Calculated properties

At the r2SCAN level, lutetium calcium oxyborate in Cm, No. 8 shows a vibrational frequency with the highest IR intensity of 1261 cm^-1, an intensity of the strongest IR band of 3146 km/mol, a summed IR intensity ΣI_IR of 13219 km/mol and a highest polar LO phonon frequency of 1370 cm^-1.